{"compound": "tetragonal CrAu2Ni", "space_group": "I-4m2", "method": "DFT (PBEsol)", "a-axis length [Å]": 3.825, "unit cell dimension c [Å]": 7.898, "density [g/cm^3]": 14.51, "⟨dNN⟩ [Å]": 2.704, "distance from gold to the closest atom in its first coordination shell [Å]": 2.704, "longest center-to-vertex distance in the Au coordination polyhedron [Å]": 2.749}